Simulation summary

We ran HSE on yavapaiite-type HfBaP2O8 and found that its volume is 15.0 Å³/atom.
We ran PBEsol+SOC on the (0001) surface of Au2Co3Ta2 in R-3m (13.3-Å-thick slab) and found that its net moment is 0.15 μB/atom.
When Sn2FeBa3O9 in P-3m1 is calculated with r2SCAN+rVV10, the net moment is 0.27 μB/atom.
When CoZr2Si in Pmc2_1 is calculated with SevenNet-l3i5 (machine-learned potential) (remark: without LO-TO splitting), the top optical phonon is 339 cm-1.
When a neutral Ge vacancy (VGe) (site 2 of 3) in FeGe3 in P-1 (iron-rich, 32 atoms/cell) is calculated with LDA (remark: doubtful: it includes the strain energy of another functional's geometry), the defect formation energy is 0.96 eV.
We ran optB86b-vdW on substitutional Ta on the Nb site (TaNb) in A15 Nb3Si in Pm-3n (1-in-24 replacement) (remark: doubtful: it includes the strain energy of another functional's geometry) and found that its substitution energy is 0.16 eV.
We ran rev-vdW-DF2 on Ba substituting for Sr in SrBi2O4 in C2/m (1 in 4) (remark: doubtful: it includes the strain energy of another functional's geometry) and found that its substitution energy is 0.18 eV.
We ran MACE-MPA-0 (machine-learned potential) on Au2AsPO8 in P-4 and found that its transverse speed of sound in a polycrystal is 2.239 km/s and its elastic Debye temperature is 304.8 K.
We ran GGA-PBEsol on chalcopyrite CdSiAs2 in I-42d and found that its calculated widest gap near the Fermi level is 0.576 eV and its calculated gap between filled and empty levels is 0.576 eV. Experiment gives CdSiAs2 (I-42d) a band gap of 1.55 eV (chalcopyrite, 298 K, direct).
We ran r2SCAN+rVV10 on SnMg2GeN4 in Pc and found that its hole mass (harmonic mean over directions) is 0.555 m_e.
We ran HSE on the (110) surface of ZrScP2 in P4/mmm (7.9-Å-thick slab) and found that its density of states within about 0.2 eV of the Fermi level is 0.212 states/eV per atom.
We ran vdW-DF-cx on the (100) surface of Ni2MgCa2 in Immm (6.2-Å-thick slab) (remark: doubtful: it includes the strain energy of another functional's geometry) and found that its surface energy is 1.12 J/m2.
When substitutional Hf on the Y site (HfY) in a sheet of YI3 (yttrium(III) iodide) (1-in-8 replacement) is calculated with HLE16, the ionization energy is 5.84 eV.
We ran GGA-PBEsol on a neutral Rh vacancy (11-fold site) in SrRh6Sn3As in P-6m2 (33-atom cell) and found that its density of states within about 0.4 eV of the Fermi level is 0.452 states/eV per atom.
We ran HISS on the (11-20) surface of ZrHfC in P3m1 (8.2-Å-thick slab) (remark: doubtful: it includes the strain energy of another functional's geometry) and found that its surface energy is 2.55 J/m2.
We ran optB88-vdW on SnNb in Cmcm and found that its density of states within about 0.4 eV of the Fermi level is 0.606 states/eV per atom.
When AlGa2InAs4 in I-4 is calculated with r²SCAN, the energy of formation is -0.48 eV/atom.
We ran r2SCAN+D3(BJ) on Re2SeTe3 in P-1 and found that its energy of formation is -0.21 eV/atom.
We ran r²SCAN on Ga4Pt6CaSr in P6/mmm (remark: doubtful) and found that its density of states within about 0.4 eV of the Fermi level is 0.231 states/eV per atom.
We ran GGA-PBEsol on a neutral H interstitial in Ba4Se2IBr in P2/m (32-atom cell) and found that its density of states within about 0.4 eV of the Fermi level is 0.412 states/eV per atom.
We ran HSE on a (110) film of CaPtZn3 (about 10 Å thick ({112} on the underlying tetragonal axes), with La for the outermost Ca) and found that its work function is 3.21 eV.
We ran GGA-PBEsol on substitutional Ir on the W site (IrW) in D019 Co3W (1-in-6 replacement) and found that its density of states within about 0.4 eV of the Fermi level is 1.012 states/eV per atom, its spin polarisation near the Fermi level is 1.15 %, its net spin moment of the cell is 7.116 μB and its largest spin moment on one atom is 0.491 μB.
We ran GGA-PBEsol on the (10-10) surface of Al3CuY2 in P6_3/mmc (9.5-Å-thick slab) and found that its work function is 3.26 eV.
We ran HLE16 on the (110) surface of HfO2 in Pca21 (3.6 Å film) and found that its ionization energy is 8.12 eV.
When Ir8RhTi3 in P2/m is calculated with GGA-PBEsol, the energy of formation is -0.72 eV/atom.
We ran LDA on Hg5GaMg2Te8 in I-42m (distant dopant pair) and found that its calculated gap between filled and empty levels is 0.000 eV.
We ran LDA on the (100) surface of BeCu2Br4 in I-42m (14.0 Å film) and found that its electron affinity is 3.97 eV.
We ran SG4 on substitutional Si on the Al site (SiAl) in AlGaS2Se in Cm (1-in-6 replacement) (remark: doubtful: it includes the strain energy of another functional's geometry) and found that its substitution energy is 2.44 eV.
When substitutional Sb on the P site (SbP) (site 2 of 2) in CaP (calcium monophosphide) in P-62m (1-in-36 replacement) is calculated with HSE, the substitution energy is 0.76 eV.
When AlGa2Ca5 in Fmmm is calculated with HSE12s, the density of states within about 0.4 eV of the Fermi level is 0.594 states/eV per atom.
We ran SevenNet-l3i5 (machine-learned potential) on a neutral W vacancy (VW) in MoW2Ta in Fm-3m (supercell size: 32 atoms, reference: pure elements) and found that its defect formation energy is 2.98 eV.
We ran SevenNet-0 (machine-learned potential) on substitutional C on the P site (CP) (site 2 of 2) in Al3P2As in P2_1 (1-in-16 replacement) and found that its substitution energy is 2.26 eV.